Computed values

## GeTiO3 (P4mm)
AM05 results
remark: doubtful
electron effective mass: 1.22 m_e